Hg₃Te₂I₂ (Cmm2), (110) surface plane
functional: r2SCAN+rVV10
IP: 5.5 eV

CaV₄O₁₁ (C2/m), (101̄) surface plane
functional: DFT-r2SCAN
IP: 8.7 eV

Rb₃ReO₅ (P1̄), (010) surface plane
functional: DFT-r2SCAN
IP: 4.4 eV

MgIn₂I₄ (P4₂/mbc), (110) surface plane
functional: DFT-r2SCAN
IP: 5.3 eV